Calculated properties

[RPBE] hcp-Ru STGB (11-22)[1-100] with Al solute, solute coverage of one atom per 0.95 nm² (remark: the same calculation in r2SCAN missed its lab check): min E_seg vs. substitutional solute in bulk Ru (E_seg < 0: segregation favored) = -0.29 eV